Calculated properties

Calculations on gaseous [InMe2(OH)]2 with PBE0-D3(BJ) yield a In-C distance (centre to ligand) of 2.145 Å, a In-O distance (centre to ligand) of 2.180 Å, an intrinsic atomic orbital charge on the central In of 1.10 e, a Bader charge on the central In of 1.46 e and a distance between the two central atoms of 3.351 Å.
With harmonic transition-state theory on r2SCAN+rVV10//rev-vdW-DF2, we obtain for SiI(CH3)3* → Si(CH3)3* + I* on Mo(110) (remark: the same calculation in rev-vdW-DF2 missed its lab check on barriers) a log10 of the forward rate constant in s⁻¹ (200 °C) of 10.9, a log10 of the forward rate constant in s⁻¹ (300 °C) of 11.1, a log10 of the forward rate constant in s⁻¹ (400 °C) of 11.3, a log10 of the backward rate constant in s⁻¹ (300 °C, per site at unit coverages) of -5.6 and a log10 of the reaction probability per collision from the gas (300 °C) of 0.0.
Calculations on the polar Pca2₁ phase of ZrO2 with 12.5 cat.% Sc and compensating vacancies on 3.12% of O sites (zero stress, single Zr28Sc4O62 SQS, single domain, axis 1 ∥ long axis, axis 3 ∥ P (fluorite reference)) with HSE06 (remark: not checked against measurements; the polar phase is strongly distorted) yield an elastic constant C11 of 304 GPa, an elastic constant C22 of 393 GPa, an elastic constant C33 of 403 GPa, an elastic constant C23 of 129 GPa, an elastic constant C13 of 90 GPa and an elastic constant C12 of 121 GPa.
With r2SCAN on r2SCAN+rVV10 geometries, we obtain for a C atom (bonded to H, 2 C and Ru; one of 9 alike) of intact adsorbed RuCp2 on HfO2(-111) (monoclinic, hydroxylated, 2.3 terminal OH nm⁻² + 2.3 bridging OH nm⁻²) (surface coverage 0.76 nm⁻²) a Bader charge of C (ground state) of -0.13 e, a Bader charge of C (with the core hole, counting its charge) of -1.23 e, an adsorbate's gain of Bader electrons with the core hole (which overstates the charge transfer) of 0.09 and a range of the initial-state C 1s shifts over the like atoms (highest less lowest) of 0.07 eV.
Calculations on an O atom (bonded to 4 Zn; 3.04 Å from the defect) at an O vacancy (charge +2; the missing O was bonded to 2 In and 1 Zn; nearest metals In at 2.3 Å, Zn at 2.3 Å, In at 2.7 Å, Zn at 2.8 Å and Zn at 2.9 Å) in In-Zn-O in the amorphous phase (In:Zn at. ratio 1:3) with LAK on r2SCAN geometries (remark: such values missed their lab check; a learned potential made the glass; the sign means little, as η is near 1) yield a quadrupole coupling C_Q of ¹⁷O of 3.00 MHz.
Calculations on the Ir/Ru/Ir trilayer of fcc Ir(111) and hcp Ru(0001), the Ru being 2 atomic planes thick (bottom to top, strain up to 0.4%, close-packed rows parallel, leads aligned) with r2SCAN (remark: an idealized interface) yield an interlayer spacing (between the Ru and the upper Ir) of 2.17 Å and a shortest Ru-Ir distance (between the Ru and the upper Ir) of 2.68 Å.
With r2SCAN ΔSCF, we obtain for the metal atom (of those within 4 Å) whose 1s level changes most at interstitial H (charge +1) in amorphous In-Ga-Zn oxide (In:Ga:Zn = 2:1:1) (remark: not checked against measurements; a learned potential made the glass; some sites include a lasting rearrangement of the glass) a scatter (1σ) of the core-level In 3d binding-energy shift (over 17 sites where that is In) of 0.31 eV.
With optB88-vdW//rev-vdW-DF2, we obtain for the decomposition of SiHF* into SiH* and F* over Si/Ti-terminated TiSi2(131) in the C54 phase (lattice constants ordered a < b < c) (remark: not checked against measurements) a reaction energy (each species adsorbed separately) of -0.70 eV.
With scalar-relativistic LDA, we obtain for the V + Pt system (two neutral atoms in free space) (lowest electronic state found, relative to the separated-atom limit) (remark: not checked against measurements; lacks spin-orbit coupling, which matters here) an interaction energy (1 Å apart) of 139.2 eV, an interaction energy (1.1 Å apart) of 82.92 eV, an interaction energy (1.2 Å apart) of 48.24 eV, an interaction energy (1.3 Å apart) of 26.70 eV, an interaction energy (1.4 Å apart) of 13.40 eV and an interaction energy (1.5 Å apart) of 5.273 eV.
Calculations on AlB2 [P6/mmm, No. 191] (after r2SCAN structural relaxation) with LAK + Boltzmann transport with a constant mean free path (remark: the same calculation in r2SCAN missed its lab check) yield an apparent carrier density from the size of the mean Hall coefficient at 295 K of 4.92 ×10²² cm⁻³ and a Hall mobility at 295 K per nm of mean free path of 1.39 cm²/(V s).
Calculations on the N interstitial (N(i)) in zincblende Ge0.5Si0.5 [F-43m, No. 216] (ordered structure, -1 charge state, electron-phonon scattering neglected) with r2SCAN + T-matrix and Boltzmann transport (remark: this method missed its lab check on dopants that give free carriers; the real, disordered material conducts heat much less well) yield a lattice thermal conductivity at 300 K (1e17 defects/cm³) of 127 W/(m K), a lattice thermal conductivity at 300 K (1e18 defects/cm³) of 124 W/(m K), a lattice thermal conductivity at 300 K (1e19 defects/cm³) of 102 W/(m K), a lattice thermal conductivity at 300 K (1e20 defects/cm³) of 51.7 W/(m K) and a lattice thermal conductivity at 300 K (1e21 defects/cm³) of 18.9 W/(m K).
With r2SCAN, we obtain for step-free, uncovered Ru2Al3(110) surface (Os2Al3 prototype) ((1×1) slab) a relaxation of the top interlayer spacing (negative if it contracts) of -0.5 %.
Calculations on the reaction In* + CF3COOH(g) → In(CF3COO)* + H* (on O) at a top In atom (originally bonded to 5 O) on bare (111) facet of bixbyite-structured In2O3 (surface area of 1.78 nm² per cell) with rev-vdW-DF2//r2SCAN+rVV10 (remark: not checked against measurements; a state may be metastable) yield a reaction energy of the ligand's uptake of -2.00 eV.
Calculations on diffusion of the interstitial C along the Σ5 (210)[001] symmetric tilt grain boundary in CsCl-type NiAl with PBEsol (remark: not checked against measurements) yield a migration barrier (along [001]) of 1.18 eV, a migration barrier (along [1-20]) of 1.25 eV, a migration barrier in the easiest direction minus the bulk's of 0.76 eV and a migration barrier in the easiest direction minus the bulk's, plus the segregation energy of -1.10 eV.
With HSE06-D3(BJ)//r2SCAN+rVV10, we obtain for the reaction MoCl5 → MoCl4* + Cl* at a full inhibitor layer of (dimethylamino)trimethylsilane (bound by SiMe3(NMe2) → SiC4H12N* + CH3*; 0.9 per nm²) on bare amorphous Al2O3 (1.11 nm² cell) (remark: not checked against measurements; an unconfirmed saddle; one patch of a glass that a learned potential made) a transition-state energy (relative to the separated reactants) of -1.16 eV and an activation barrier (from the adsorbed state) of 0.48 eV.
With r2SCAN, we obtain for the 10 O atoms (those within 4 Å of the defect) at an O vacancy (charge +2; the missing O was bonded to 1 In and 2 Ga; nearest metals Ga at 1.6 Å, Ga at 2.1 Å, In at 2.3 Å, In at 3.3 Å and Zn at 3.6 Å) in amorphous InGaZnO4 (cooled at 270 K/ps) (remark: not checked against measurements; a learned potential made the glass; includes a lasting rearrangement of the glass; without the cell's charged background, about 0.2 eV higher per unit of positive charge) a mean initial-state O 1s binding-energy shift (relative to the same atoms without the defect) of 0.29 eV.
With transition-state theory on optB88-vdW//r2SCAN+rVV10, we obtain for bis(ethylcyclopentadienyl)ruthenium adsorbed on a full inhibitor layer of butylphosphonic acid (bound by BuPO3H2 + OH* → PC4H10O3* + H2O; 4.5 per nm²), less one molecule per cell, on hydroxylated m-ZrO2(-111) surface (4.5 bridging OH/nm²) (A = 1.33 nm² per cell) (remark: not checked against measurements; the reference layer relaxed to a lower form; with estimated vibrations) a Arrhenius activation energy of molecular desorption (250 °C) of 1.18 eV, a log10 of the rate constant of molecular desorption in s⁻¹ (150 °C) of 4.2, a log10 of the rate constant of molecular desorption in s⁻¹ (250 °C) of 6.9 and a log10 of the rate constant of molecular desorption in s⁻¹ (350 °C) of 8.7.
With rev-vdW-DF2, we obtain for HCOOH adsorbed on Ru(10-15) precovered with 0.6 cymene per nm² (1.69 nm² cell, cymene: p-cymene) (remark: an adsorbed state may be short-lived; the search may have missed a lower arrangement of the layer) a net Bader charge on the adsorbate of -0.51 e, a work function change on adsorption of 0.01 eV and a highest harmonic wavenumber of the adsorbate of 3545 cm-1.
Calculations on interstitial Al in Al6Re [Cmcm] with r2SCAN (remark: not checked against measurements) yield a migration volume (along a) of 3.4 Å³, a Vineyard attempt frequency (along a) of 0.34 THz and a magnitude of the saddle's imaginary frequency (along a) of 1.7 THz.
With rev-vdW-DF2//r2SCAN+rVV10, we obtain for the reaction BH3(g) → BH2* + H* (dissociative adsorption; BH2 goes to the C atom and H to the Si atom) at an atom of a step's edge and the lower terrace's nearest (bare Si and bare C) on H-precovered 4H-SiC(000-1) surface with bilayer steps, bare only where the reaction needs open sites (A = 2.62 nm² per surface cell) (remark: not checked against measurements) a reaction energy (from the separated reactants to the product) of -3.74 eV.
Calculations on the P–vacancy complex (P(Si)–Vac(Si)) in α-quartz SiO2 (charge 0, spin 1/2, about C1 symmetry, nucleus: P with 4 O at 1.45 to 1.58 Å, part of the defect, 3.87 Å from the atom with the most spin) with PBEsol on HSE06 geometries yield a net spin on the atom (in its Voronoi cell) of 0.000 electrons.
With transition-state theory with Eckart tunneling on ωB97M-V//ωB97X-D3(BJ), we obtain for the ligand redistribution MoF6(g) + AlH3(g) → MoHF5(g) + AlH2F(g) (remark: not checked against measurements; overstated, as the saddle lies below the reactants) a log10 of the reaction probability per collision (100 °C, high-pressure limit) of -3.0, a log10 of the reaction probability per collision (200 °C, high-pressure limit) of -3.0, a log10 of the reaction probability per collision (300 °C, high-pressure limit) of -3.0 and a log10 of the reaction probability per collision (400 °C, high-pressure limit) of -3.0.
Calculations on a 3-layer stack of GaS in AbbA BaaB AbbA stacking (stacking listed bottom to top, anions in uppercase) with rev-vdW-DF2 with spin-orbit coupling (remark: not checked against measurements) yield a share of the conduction band minimum on layer 2 from the bottom of 41 % and a share of the conduction band minimum on layer 3 from the bottom of 30 %.
With LAK ΔSCF on r2SCAN geometries, we obtain for a hydroxyl's O at an O vacancy holding two H (charge +2) in a-InGaZnO (In:Ga:Zn = 1:3:6) (remark: a learned potential made the glass; some sites aren't minima in HSE06; some sites include a lasting rearrangement of the glass) a scatter (1σ) of the core-level O 1s binding-energy shift (over 4 sites) of 0.39 eV.
Calculations on NiAs-type CuSn [P63/mmc] (r2SCAN structure) with PBEsol + Boltzmann transport with a constant relaxation time (remark: the same calculation in r2SCAN missed its lab check on Hall coefficients for a constant mean free path) yield an ordinary weak-field Hall coefficient at 295 K (negative if electron-like) (field along a) of -0.479 ×10⁻¹⁰ m³/C, an ordinary weak-field Hall coefficient at 295 K (negative if electron-like) (field along c) of -0.768 ×10⁻¹⁰ m³/C and an ordinary weak-field Hall coefficient at 295 K (negative if electron-like) (averaged over directions) of -0.576 ×10⁻¹⁰ m³/C.
Calculations on the aqueous conversion of [MnF2(OH)(H2O)]⁻ (distorted tetrahedral, sextet) to [MnF2(OH)]⁻ (trigonal planar, sextet) (balancing H2O in the liquid state) with ωB97M-V/SMD//B3LYP-D4 with no outer waters (remark: not checked against measurements) yield a standard Gibbs energy change at 25 °C of 19.0 kJ/mol.
With CCSD(T)//PBE0-D3(BJ), we obtain for the gas-phase reaction Al(CH3)Br2 → Al(CH3)Br + Br (remark: not checked against measurements) a reaction enthalpy at 298 K of 425.6 kJ/mol.
Calculations on CFO* → CO* + F* on W(110) with r2SCAN+rVV10//rev-vdW-DF2 (remark: the same calculation in rev-vdW-DF2 missed its lab check) yield an activation barrier from the adsorbed reactant of 0.27 eV.
Calculations on a single Ru adatom on Co(10-10) with RPBE (remark: the same calculation in r2SCAN+rVV10 missed its lab check on barriers) yield a hopping diffusion barrier in the easiest direction of 0.082 eV, a hopping diffusion barrier in the second easiest direction of 1.098 eV and a barrier for exchange with a surface atom of 0.966 eV.
Calculations on layered hexagonal (held flat) AlN with Lu on 16.7% of the cation sites (clamped to the wurtzite phase's (0001) plane at 0% biaxial strain, one quasi-random Al40Lu8N48 cell) with r2SCAN+rVV10 (remark: not checked against measurements) yield an energy relative to the wurtzite film of 381.4 meV per formula unit.
With RPBE//rev-vdW-DF2, we obtain for the reaction Zn(C2H5)(dmap)* → Zn(C2H5)* + dmap* on Cu(111) (dmap: 1-dimethylamino-2-propoxide) (remark: this method puts whole depositions too far uphill) a reaction energy (each species adsorbed separately) of -0.08 eV.
With r2SCAN ΔSCF on r2SCAN+rVV10 geometries, we obtain for an O atom (in C6MoO6; bonded to C, and to Si of the surface) of reacted Mo(CO)6 (turned into C6H2MoNO6 (with NH2 from the slab, on Si)) on amorphous Si3N4 bearing 4.3 NH2 groups and 4.3 NH groups per square nanometer (surface coverage 0.86 nm⁻²) (remark: its lab check passed, but had no case like this; one small patch, and a learned potential made the glass; the surface is metastable, as it has a lower form; other products may be lower) a core-level O 1s binding energy (from the vacuum level of the adsorbate-free surface, calibrated to one measured line) of 536.56 eV.